Calculated properties

Crystal, Symmetry, Functional, Remark, Result
trigonal Fe3Ir4Ni2Si3, "P-3m1, trigonal", AM05, "doubtful: the average over energy may be far from the value at the Fermi level itself, and can even change the other way", density of states within about 0.4 eV of the Fermi energy 0.868 states/eV per atom
rhombohedral Zr2TaNb2N5, "R3m, rhombohedral", PBEsol, -, formation energy -1.5 eV per atom